First-principles data

## S4Se2Sn3 [Cm, no. 8]
r²SCAN+D3(BJ) results
average volume per atom: 24 Å³ per atom

## LaYS3 [P3m1]
PET-OMat-S (machine-learned potential) results
average volume per atom: 25 Å³ per atom

## Ag2Cd [I4/mmm, no. 139], -0.75% equibiaxial strain in (001)
PBEsol results
average volume per atom: 18 Å³ per atom

## Ba2O6SnTi [P4/mmm, no. 123], +0.5% equibiaxial strain in (001)
rigid-ion Morse (force field) results
average volume per atom: 14 Å³ per atom